When Ca6CoNiMn2O12 (R32) is calculated with mBEEF (remark: not the ground state; doubtful: it includes the strain energy of another functional's geometry), the mixing enthalpy with respect to R-3c Ca3CoMnO6 and R-3c Ca3NiMnO6 is 0.867 meV/atom.